1. Ge3Si5C8 (space group P3m1): r2SCAN meta-GGA electron band mass 0.39 m_0
2. TeSeO4 (space group C2221): r2SCAN meta-GGA electron band mass 1.64 m_0